Computed values

Hf4Ge4SeS3 (I4mm) by HISS -> enthalpy of mixing ΔH_mix from the P4/nmm end members HfGeSe and HfGeS 10.69 meV/atom